First-principles data

AlH(CH3)2* + TiI4* → AlH(CH3)2I* + TiI3* on Al3Ti(110) (Al termination) by optB88-vdW//rev-vdW-DF2 (remark: this method puts whole depositions too far uphill; a bond is so stretched that an adsorbate may be little more than its pieces) => ΔE_rxn (species adsorbed separately) -0.12 eV
bare Ru(0001) surface, reaction Ru(EtCp)2 → C14H17Ru* + H* (by C-H scission; Ru(EtCp)2 = bis(ethylcyclopentadienyl)ruthenium) at a full inhibitor layer of methoxytrimethylsilane (bound by SiMe3(OMe) → SiC4H11O* + ½ H2; 2.5 per nm²), less one molecule per cell,, 1.57 nm² supercell, gas pressure 10 Pa by transition-state theory on r2SCAN+rVV10 (remark: not checked against measurements; a higher saddle may lie on the way; assumes that the H is carried off; with estimated vibrations) => log10(net TOF / s⁻¹) at 150 °C, without competing reactions 4.0, log10(net TOF / s⁻¹) at 250 °C, without competing reactions 3.2, log10(net TOF / s⁻¹) at 350 °C, without competing reactions 2.5
an N vacancy near the interface of SiO2 on Si3N4, 3.1 Å into the amorphous Si3N4 from interface 1, at a site bonded to 3 Si by HSE06 (remark: one site in one model; the glass itself may hold the carrier; this method missed its lab check; includes rebonding) => ΔQ = (Σ m_i ΔR_i²)^½ between charge states +3 and +1 8.3 amu^½ Å
gaseous Ni(C2H4)(CO)3 by PBE0-D3(BJ) => closest Ni-C separation between the central atom and its ligands 1.781 Å, longest nickel-carbon distance from centre to ligand 2.130 Å, IAO partial charge of the central Ni atom 0.70 e, atoms-in-molecules (AIM) charge of the central Ni atom 0.47 e
a-In2O3, O atom (bonded to 3 In; 1.93 Å from the defect) at an O vacancy (charge +2; the missing O was bonded to 4 In; nearest metals In at 1.9 Å, In at 2.3 Å, In at 2.6 Å, In at 2.8 Å and In at 3.0 Å) by r2SCAN (remark: such values missed their lab check; a learned potential made the glass; the sign means little, as η is near 1) => ¹⁷O quadrupolar coupling constant C_Q 3.67 MHz, quadrupolar asymmetry parameter η_Q 0.95
α-Al2O3(0001) slab with a fluorinated surface holding 10.2 F per nm², reaction AlBr* + 2 F* → Al vacancy + AlF2Br(g) at a top Al atom (originally bonded to 3 F and 3 O), rebuilt surface geometry, in-plane cell area 1.37 nm² by RPBE//r2SCAN+rVV10 (remark: not checked against measurements; the starting site has a lower form; the surface has many rebuilt forms, and lower ones may exist) => E_des(etch product) 2.70 eV
gaseous Rh(acac)(chd)⁻, doublet, anion of: (acetylacetonato)(1,3-cyclohexadiene)rhodium by ωB97X-D3(BJ) => shortest distance from the central rhodium atom to a ligand oxygen atom 2.133 Å, longest Rh(center)–O(ligand) distance 2.209 Å, shortest distance from the central rhodium atom to a ligand carbon atom 2.080 Å, longest Rh(center)–C(ligand) distance 2.314 Å, O–Rh–O interatomic angle 86 deg, smallest O-Rh-chd angle 128 degrees
orthorhombic Ti5P3 [Pnma] by RPBE//rev-vdW-DF2 (remark: not checked against measurements) => formation energy from the elements (from solid Ti and black phosphorus) -1.11 eV/atom
HI adsorbed on Si-terminated NbSi2(10-12) by detailed balance with unit sticking on optB88-vdW//rev-vdW-DF2 (remark: the same calculation in rev-vdW-DF2 missed its lab check on binding energies) => log10 k_des (s⁻¹) at 200 °C 11.3, log10 k_des (s⁻¹) at 300 °C 11.9, log10 k_des (s⁻¹) at 400 °C 12.2
Zr [P63/mmc], Sn on Zr's site at the I2 stacking fault on (0001) by r2SCAN => nearest-neighbor distance of Sn on the site nearest the fault plane 3.158 Å, d_NN(Sn) far from the fault 3.154 Å, relaxation volume far from the fault -4.0 Å3
amorphous In-Ga-Zn-O (In:Ga:Zn = 2:2:1), In atom (with a share of the trapped electrons; neighbours O at 2.15, 2.15, 2.28, 2.40 and 2.59 Å; nearest metal In at 2.90 Å; 2.73 Å from the defect) at interstitial H (charge -1; as a hydroxyl; nearest metals In at 2.6 Å, In at 2.6 Å, In at 2.7 Å, Ga at 2.8 Å and In at 2.8 Å) by HSE06 ΔSCF on r2SCAN geometries (remark: not checked against measurements; a learned potential made the glass; it may ionize in a larger cell; metals trap two of the electrons, and in HSE06 such forms are almost never as stable as charge +1; without the cell's charged background, about 0.2 eV higher per unit of positive charge) => E_B(In 3d) − ⟨E_B(In 3d, defect-free film)⟩ -1.06 eV
H-covered diamond(001)-2×1, neutral P atom on C's site, surface supercell of 1.01 nm² by rev-vdW-DF2//r2SCAN+rVV10 (remark: r2SCAN+rVV10 missed its lab check; a carrier lies partly on the slab's underside; includes a rearrangement of the surface; its electronic state is in doubt) => energy change on moving the atom from the ninth layer to the top layer -3.29 eV, segregation energy from the ninth atomic layer to the top atomic layer, with that site's H gone to the gas as ½ H2 (negative if favourable) -5.00 eV
amorphous In-Ga-Zn-O (In:Ga:Zn = 3:1:1), In atom (bonded to 5 O; 3.64 Å from the defect) at an O vacancy holding one H (charge -1; as H on metal; the missing O was bonded to 2 In and 1 Zn; nearest metals In at 1.6 Å, In at 2.1 Å, In at 2.2 Å, Zn at 2.6 Å and Zn at 3.1 Å) by HSE06 on r2SCAN geometries (remark: such values missed their lab check, which had only other elements; a learned potential made the glass; it may ionize in a larger cell; metals trap two of the electrons, and in HSE06 such forms are almost never as stable as charge +1) => ¹¹⁵In NMR quadrupolar coupling parameter C_Q 193 MHz
an isolated pair of neutral Co and I atoms, lowest electronic state found, relative to the separate atoms by scalar-relativistic r2SCAN (remark: not checked against measurements) => interaction energy ΔE_int at 0.7 Å 665.3 eV, interaction energy ΔE_int at 0.8 Å 409.5 eV, interaction energy ΔE_int at 0.9 Å 255.1 eV
the gas-phase dissociation CuF2⁻ → CuF⁻ + F by ωB97M-V//ωB97X-D3(BJ) (remark: not checked against measurements) => energy change on dissociation at 0 K 5.90 eV
SiOCH, modeled as methylated amorphous SiO2 with 2.8 Si-CH3 and 1.4 OH per nm², reaction C4H11O3Si* + H* → C4H10 + H2O3Si* at a full inhibitor layer of butyltrihydroxysilane (bound by Si(nBu)(OH)3 → SiC4H11O3* + H*; 2.8 per nm²), supercell area of 1.45 nm² by r2SCAN+rVV10 (remark: one patch of a glass that a learned potential made; the slab may have a lower form) => QTAIM charge of the reacting O atom at the transition state -1.57 e, QTAIM charge of the reacting H atom at the transition state 0.47 e, QTAIM charge of the reacting Si atom at the transition state 3.26 e, QTAIM charge of the reacting C atom at the transition state -0.65 e
the aqueous equilibrium [Sn(H2O)5]²⁺ + HPO4²⁻ ⇌ [Sn(HPO4)(H2O)3] + 2 H2O, ligand, in any protonation state: phosphate by ωB97M-V/SMD//B3LYP-D4 with 12 explicit outer waters plus a DLPNO-CCSD(T) correction found without them (remark: the same calculation in ωB97M-V/SMD missed its lab check; the method's mean absolute error on like measurements is 2.3 log units) => log10 of the stability constant at 25 °C 6.0
clean (110)-oriented RuAl surface, Cl atom (bonded to Si, and to Ru of the surface; one of 2 alike) of intact adsorbed SiMe2Cl2, θ = 1.00 nm⁻² by r2SCAN+rVV10 (remark: at best metastable, as a reacted form is lower) => interatomic distance between bonded Cl and Si atoms 2.08 Å, Cl–Ru bond length to the surface 2.61 Å, height z (z = 0 at the top heavy atom of the adsorbate-free surface) 2.7 Å
aqueous conversion of [Ce(C2H4NO2)(H2O)7]²⁺ (tricapped trigonal prismatic, doublet, ligand bound by 2 carboxyl O) to [Ce(C2H4NO2)(H2O)6]²⁺ (dodecahedral, doublet, ligand bound by 1 amine N and 1 carboxyl O), balanced by liquid water; ligand, in any protonation state: glycinate by r2SCAN-D4/SMD//B3LYP-D4 with no outer waters (remark: not checked against measurements; Ce's f orbital was held fixed, which can move it by several kJ/mol) => standard Gibbs energy change at 25 °C 0.6 kJ mol⁻¹
tetragonal (P42/nmc) ZrO2 doped with 25 at.% Ge (cation basis), fully relaxed, single Zr24Ge8O64 SQS by HSE06 (remark: not checked against measurements; the tetragonal cell is distorted, and is tetragonal only on average) => mean high-frequency relative permittivity 4.45
gas-phase reaction AgCl(NCMe) → AgCl + MeCN, NCMe: acetonitrile by CCSD(T)//PBE0-D3(BJ) (remark: not checked against measurements) => DH_298 (bond dissociation enthalpy) 118.4 kJ mol⁻¹
clean (110)-oriented NiAl surface, N atom (in N2; bonded to N) of reacted N2O (split into N2 (on Ni) and O (on Al and Ni)), θ = 1.08 nm⁻² by PBEsol ΔSCF on r2SCAN+rVV10 geometries (remark: not checked against measurements; other products may be lower) => core-level N 1s binding-energy shift (relative to N bonded to N and O in gaseous N2O, after adding the adsorbate-free surface's work function) -8.31 eV
amorphous HfO2 with 6.7 OH per nm², reaction [C5HF6O2]* + HfCp(NMe2)3 → NMe2* + [C5HF6O2]Hf(C5H5)(NMe2)2* (HfCp(NMe2)3 = (cyclopentadienyl)tris(dimethylamido)hafnium) at a full inhibitor layer of hexafluoroacetylacetone (enol) (bound by Hhfac + OH* → C5HO2F6* + H2O; 2.5 per nm²), 1.19 nm² cell by r2SCAN+rVV10 (remark: not checked against measurements; from a constrained structure, not a true saddle; one patch of a glass that a learned potential made) => TS energy relative to separated reactants 3.23 eV, activation barrier relative to the adsorbed state 3.97 eV
Mg/Ti co-doped rocksalt AlN with 16.7% Mg and 16.7% Ti on the cation sites, fully relaxed, single Al32Mg8Ti8N48 SQS by LDA (remark: the same calculation in r2SCAN+rVV10 missed its lab check) => energy difference from the wurtzite phase, E − E_wurtzite -3.0 meV per formula unit